Simulation summary

- monoclinic Ga<sub>7</sub>P<sub>2</sub>As<sub>3</sub>Sb<sub>2</sub> (space group Cm), at p = 1 GPa: DFT (PBEsol) E<sub>onset</sub> (α = 10 μm⁻¹) 1.767 eV, power reflection coefficient at 589 nm 43.48 %, 589 nm refractive index 4.439, extinction coefficient k at 589 nm 1.354, 193 nm refractive index 0.979, extinction coefficient k at 193 nm 2.564
- YSeH (space group P-6m2): DFT (PBEsol) E<sub>onset</sub> (α = 10 μm⁻¹) 2.853 eV, power reflection coefficient at 589 nm 31.06 %, 589 nm refractive index 3.501, extinction coefficient k at 589 nm 0.234, 193 nm refractive index 1.790, extinction coefficient k at 193 nm 2.300
- trigonal MgCd<sub>3</sub>SeTe<sub>3</sub> (space group P3m1), biaxially strained by -1.2% in the (0001) plane: HSE06 hybrid DFT E<sub>onset</sub> (α = 10 μm⁻¹) 3.214 eV, power reflection coefficient at 589 nm 20.03 %, 589 nm refractive index 2.615, extinction coefficient k at 589 nm 0.105, 193 nm refractive index 2.107, extinction coefficient k at 193 nm 2.198
- orthorhombic BNH<sub>5</sub>Br (space group Cmc2<sub>1</sub>), at the lattice parameters of BNH<sub>5</sub>Cl: r2SCAN+D3(BJ) E<sub>onset</sub> (α = 10 μm⁻¹) 6.489 eV, power reflection coefficient at 589 nm 7.884 %, 589 nm refractive index 1.781, extinction coefficient k at 589 nm 0.000, 193 nm refractive index 2.325, extinction coefficient k at 193 nm 0.116
- monoclinic MgHg<sub>2</sub>S<sub>3</sub> (space group Cc): r2SCAN meta-GGA E<sub>onset</sub> (α = 10 μm⁻¹) 2.470 eV, power reflection coefficient at 589 nm 22.39 %, 589 nm refractive index 2.758, extinction coefficient k at 589 nm 0.302, 193 nm refractive index 2.384, extinction coefficient k at 193 nm 1.248
- rhombohedral Na<sub>2</sub>LiAg<sub>3</sub>C<sub>6</sub> (space group R32): r2SCAN meta-GGA (remark: doubtful: two programs disagree under PBEsol) E<sub>onset</sub> (α = 10 μm⁻¹) 3.102 eV, power reflection coefficient at 589 nm 13.21 %, 589 nm refractive index 2.142, extinction coefficient k at 589 nm 0.000
- orthorhombic LaSO (space group Cmce): evGW0@PBEsol E<sub>onset</sub> (α = 10 μm⁻¹) 5.679 eV, power reflection coefficient at 589 nm 13.53 %, 589 nm refractive index 2.163, extinction coefficient k at 589 nm 0.000, 193 nm refractive index 2.966, extinction coefficient k at 193 nm 0.492
- trigonal BaVSbO<sub>6</sub> (space group P312): DFT (PBEsol) E<sub>onset</sub> (α = 10 μm⁻¹) 2.486 eV, power reflection coefficient at 589 nm 20.64 %, 589 nm refractive index 2.663, extinction coefficient k at 589 nm 0.070, 193 nm refractive index 1.595, extinction coefficient k at 193 nm 1.067
- rhombohedral Ag<sub>2</sub>MnSeO<sub>6</sub> (space group R3): PBE0-1/3 E<sub>onset</sub> (α = 10 μm⁻¹) 4.588 eV, power reflection coefficient at 589 nm 14.43 %, 589 nm refractive index 2.225, extinction coefficient k at 589 nm 0.000, 193 nm refractive index 2.147, extinction coefficient k at 193 nm 1.015
- tetragonal CaPb<sub>4</sub>Te<sub>5</sub> (space group I4/m): HSEsol E<sub>onset</sub> (α = 10 μm⁻¹) 1.793 eV, power reflection coefficient at 589 nm 57.77 %, 589 nm refractive index 6.430, extinction coefficient k at 589 nm 2.387, 193 nm refractive index 0.872, extinction coefficient k at 193 nm 1.574
- trigonal LaYAl<sub>2</sub>O<sub>6</sub> (space group P-3m1): evGW0@r2SCAN E<sub>onset</sub> (α = 10 μm⁻¹) 6.458 eV, power reflection coefficient at 589 nm 8.919 %, 589 nm refractive index 1.852, extinction coefficient k at 589 nm 0.000, 193 nm refractive index 2.352, extinction coefficient k at 193 nm 0.114
- monoclinic HgCN<sub>2</sub> (space group P2<sub>1</sub>/c), biaxially strained by -1% in the (001) plane: r2SCAN+rVV10 E<sub>onset</sub> (α = 10 μm⁻¹) 3.224 eV, power reflection coefficient at 589 nm 16.83 %, 589 nm refractive index 2.391, extinction coefficient k at 589 nm 0.000, 193 nm refractive index 2.097, extinction coefficient k at 193 nm 1.191
- CaAgSb (space group Pnma), +1.5% biaxial strain in the (001) plane: r2SCAN meta-GGA E<sub>onset</sub> (α = 10 μm⁻¹) 1.561 eV, power reflection coefficient at 589 nm 44.96 %, 589 nm refractive index 4.545, extinction coefficient k at 589 nm 1.510, 193 nm refractive index 1.293, extinction coefficient k at 193 nm 1.703
- hexagonal PbTe (space group P6<sub>3</sub>/mmc), [0001] axis strained uniaxially by +1%: WC E<sub>onset</sub> (α = 10 μm⁻¹) 1.393 eV, power reflection coefficient at 589 nm 62.72 %, 589 nm refractive index 4.713, extinction coefficient k at 589 nm 4.235, 193 nm refractive index 0.530, extinction coefficient k at 193 nm 1.723 [experiment: unstrained PbTe (Fm-3m): refractive index = 5.48 (at 18520 nm)]
- hexagonal Na<sub>2</sub>TaVS<sub>4</sub> (space group P-6m2): HSE06 hybrid DFT E<sub>onset</sub> (α = 10 μm⁻¹) 1.907 eV, power reflection coefficient at 589 nm 36.39 %, 589 nm refractive index 3.865, extinction coefficient k at 589 nm 0.798, 193 nm refractive index 2.359, extinction coefficient k at 193 nm 1.843
- cubic Kr (space group Fm-3m), at p = 6 GPa: BEEF-vdW E<sub>onset</sub> (α = 10 μm⁻¹) 8.786 eV, power reflection coefficient at 589 nm 5.449 %, 589 nm refractive index 1.609, extinction coefficient k at 589 nm 0.000, 193 nm refractive index 1.765, extinction coefficient k at 193 nm 0.000 [experiment: Kr (solid, Fm-3m) at ambient pressure: refractive index = 1.346 (at 546.1 nm, solid at the triple point)]